First-principles data

MACE-MPA-0 (machine-learned potential) gives HfTi2C3 (space group P-3m1) an elastic stiffness coefficient c44 of 204.6 GPa, a VRH Poisson's ratio of 0.200, a speed of sound (longitudinal, polycrystalline) of 8.062 km s⁻¹, a polycrystalline transverse sound velocity of 4.938 km s⁻¹ and a Debye characteristic temperature from elastic data of 729.0 K.
Tersoff (force field) gives GeSi7 (space group R3m) (-2% biaxial strain in the (0001) plane) a V/N of 20 Å3/atom.
LDA gives CaHfCo5Ni5 (space group Cmm2) (uniaxial strain ∥ [010]: -1.2%) a net spin moment of 0.6 μB/atom.
PBEsol gives Sr2BiTaO6 (space group Pmm2) a lowest optical-branch frequency at the BZ center (negative for an imaginary mode) of -78.10 1/cm, an orientationally averaged electronic relative permittivity εr,∞ of 4.588 and an orientationally averaged refractive index in the long-wavelength limit of 2.142.
HSE06@PBE gives a sheet of SnSSe (+2% biaxial strain in its plane) (remark: doubtful) an EA of 5.2 eV.
PBE gives Al3GaN2As2 (space group Fmm2) a calculated band gap of 0.0 eV.
r2SCAN predicts that ordered PbS0.5Se0.5 (space group P4/nmm) ((001) plane strained biaxially by -1.5%) has an electron effective mass m* of 0.16 mₑ.
r2SCAN gives BaPbIrO4 (space group I4mm) a D(E) averaged from about 0.2 eV below to about 0.2 eV above EF of 0.431 states/eV per atom.